Simulation summary

ordered Ba0.5Sr0.5Hg2 (#191) / r²SCAN / resistivity–mean free path product along the worst axis 22.1 ×10⁻¹⁶ Ω m²